1. the reaction HCOOH* + I* → HCOO* + HI* on Mo(110): rev-vdW-DF2 (remark: not checked against measurements) reaction energy for separately adsorbed reactants and products 1.30 eV
2. Ru(CH3C(CH)C(CH2)CH3)* → Ru* + CH3C(CH)C(CH2)CH3* on Ru(10-11): optB88-vdW//rev-vdW-DF2 (remark: this method puts whole depositions too far uphill) reaction energy for separately adsorbed reactants and products -0.21 eV